First-principles data

PBEsol on HSE06 geometries predicts that an N vacancy (charge -1; 2.3 Å into the amorphous Si3N4 from the interface at the N face (000-1) of Al0.25Ga0.75N; nearest its centre are H at 1.2 Å, N at 1.8 Å and Si at 2.0 Å) in a stack of Si3N4 on polar-face Al0.25Ga0.75N (remark: atoms' shifts narrowly missed their lab check; one small model of the interface; includes a wider rearrangement of the stack; a bond of the stack has broken; a lower structure may be missing) has a defect-induced Si 2p core-level binding-energy shift without final-state effects, for an individual atom 2.5 Å from the defect centre of -1.06 eV and a defect-induced chemical shift of the nitrogen 1s binding energy (initial state, one atom, lower-valued of 2 environments at 2.6 Å from the defect centre) of -0.21 eV.
r2SCAN meta-GGA predicts that a Zn atom (bonded to 3 O; to 5 O without the defect; 2.56 Å from the defect) at an O vacancy (charge +2; the missing O was bonded to 1 Ga and 3 Zn; nearest metals Zn at 2.2 Å, Ga at 2.3 Å, Zn at 2.5 Å, Zn at 2.6 Å and Ga at 3.1 Å) in a-InGaZnO (In:Ga:Zn = 1:3:6) (remark: not checked against measurements; a learned potential made the glass; includes a lasting rearrangement of the glass; without the cell's charged background, about 0.2 eV higher per unit of positive charge; with the core hole its sign may differ) has an initial-state Zn 1s core-level shift (CLS) from the mean Zn binding energy in the defect-free film of 0.40 eV and a change in the atom's initial-state Zn 1s binding energy on introducing the defect of 0.29 eV.
r2SCAN meta-GGA gives an In atom (bonded to 5 O; to 6 O without the defect; 1.98 Å from the defect) at an O vacancy (charge +2; the missing O was bonded to 3 In and 1 Ga; nearest metals In at 2.0 Å, In at 2.2 Å, Ga at 2.4 Å, In at 2.8 Å and Zn at 3.6 Å) in amorphous InGaZnO4 with a low mass density of 4.75 g cm⁻³ (remark: not checked against measurements; a learned potential made the glass; includes a lasting rearrangement of the glass; without the cell's charged background, about 0.2 eV higher per unit of positive charge; with the core hole its sign may differ) an initial-state In 1s core-level shift (CLS) from the mean In binding energy in the defect-free film of 0.21 eV and a change in the atom's initial-state In 1s binding energy on introducing the defect of 0.45 eV.
r2SCAN meta-GGA gives Al-site Ga near the a-Al2O3/a-InGaZnO4 interface (at a depth of 2.0 Å in amorphous Al2O3 from interface 2, 4-fold coordinated by O) (remark: one site in one model; shallow levels aren't counted) a stable charge q between the valence and conduction band edges of a-InGaZnO4 of 0.00 e.